We ran HSE06 on Al2 N1 O1 Sc4 Zr2 (space group I4/mmm, tetragonal) and found that its formation enthalpy is -1.26 eV per atom.
When ordered MgS0.6Se0.4 (space group I-4m2, tetragonal) is calculated with r²SCAN+D3(BJ) (remark: doubtful: it includes the strain energy of another functional's geometry), the formation enthalpy is -1.61 eV per atom.
When Pd3 S2 Se3 Te1 (space group P3m1, trigonal) is calculated with rVV10, the formation enthalpy is -0.26 eV per atom.
When YOs (space group P63/mmc) is calculated with optB88-vdW, the formation enthalpy is -0.32 eV per atom.
When Li1 P1 Rh1 Y1 (space group F-43m, cubic) is calculated with TM, the formation enthalpy is -0.74 eV per atom.
When Sc2 Se3 (space group R-3c, rhombohedral) is calculated with HSE06, the formation enthalpy is -1.92 eV per atom.
When Al1 Si2 Y1 (space group P-3m1, trigonal) is calculated with SG4, the formation enthalpy is -0.53 eV per atom.
When S2 Se2 Tl3 V1 (space group Fmm2, orthorhombic) is calculated with r²SCAN+SOC, the formation enthalpy is -0.66 eV per atom.
When Ag1 Pt2 Ta1 (space group I4/mmm, tetragonal) is calculated with r2SCAN, the formation enthalpy is -0.43 eV per atom.
We ran PBEsol on Cs3 H4 K1 Pt2 (space group P-4m2, tetragonal) and found that its formation enthalpy is -0.29 eV per atom.
When Hg1 In2 Se1 Te3 (space group P1, triclinic) is calculated with LDA (remark: doubtful: it includes the strain energy of another functional's geometry), the formation enthalpy is -0.28 eV per atom.
We ran r2SCAN on HInO2 (space group R3m) and found that its formation enthalpy is -1.56 eV per atom.
We ran r2SCAN on Co3 Ga3 Hf2 Ni3 Zr1 (space group Imm2, orthorhombic) (remark: doubtful) and found that its formation enthalpy is -0.52 eV per atom.
When Au2 Si1 Y3 (space group P4/mmm, tetragonal) is calculated with HSE06 (remark: doubtful: it includes the strain energy of another functional's geometry), the formation enthalpy is -0.77 eV per atom.
We ran PET-OMat-S (machine-learned potential) on In6AlSb7 (space group R3m) and found that its formation enthalpy is -0.11 eV per atom.
We ran PET-MAD-S 1.6 (machine-learned potential) on Ca1 Ge1 Te2 (space group P4/mmm, tetragonal) and found that its formation enthalpy is -0.94 eV per atom.